Calculated properties

r2SCAN-D4//ωB97X-D3(BJ) run on electron-induced ion-pair dissociation of gaseous Rh(SiH₃)(CO)₃ into CO⁺ and Rh(SiH₃)(CO)₂⁻ (remark: not checked against measurements) finished: thermochemical threshold at 0 K = 13.55 eV
B2GP-PLYP-D3(BJ)//ωB97X-D3(BJ) run on the gas-phase dissociative ionization e⁻ + NiH(dmap) → Ni(dmap)⁺ + H + 2 e⁻, dmap: 1-dimethylamino-2-propoxo (remark: not checked against measurements) finished: thermochemical threshold at 0 K = 9.19 eV
PBE0-D3(BJ) run on gas-phase reaction SiCl2(CO) → SiCl2 + CO finished: Si-C internuclear distance to the outgoing ligand in the undissociated reactant = 2.087 Å, summed Wiberg-Mayer bond order to the departing ligand = 0.77, relaxed force constant (1/compliance constant) of the scissile bond = 35 N/m, QTAIM charge of the leaving ligand in the reactant = -0.13 e, electronic bond dissociation energy without fragment relaxation = 23 kJ mol⁻¹
r2SCAN+rVV10//rev-vdW-DF2 run on BN adsorbed on Ir(211) (remark: the same calculation in rev-vdW-DF2 missed its lab check) finished: ΔEf (vs. BH₃(g), NH₃(g), H₂(g)) = -2.10 eV